DFT results

[PBEsol on HSE06 geometries] wurtzite zinc monoxide in No. 186, Ga_Zn-N_O associate, charge +1, spin 1/2, about Cs symmetry, nucleus: Zn with 3 O at 1.96 to 1.99 Å and 1 N at 2.00 Å, 2.0 Å from the atom with the most spin, mean of 2 alike: CQ(⁶⁷Zn) = 9.94 MHz, integrated spin magnetization in the atom's Voronoi volume = 0.026 electrons
[DD-PBE0 on HSE06 geometries] alpha-aluminum(III) oxide in No. 167, Ge_Al-Zn_Al associate, charge +1, spin 1/2, about C1 symmetry, nucleus: Zn with 6 O at 1.92 to 2.18 Å, part of the defect, 2.08 Å from the atom with the most spin: CQ(⁶⁷Zn) = -34.3 MHz, integrated spin magnetization in the atom's Voronoi volume = 0.129 electrons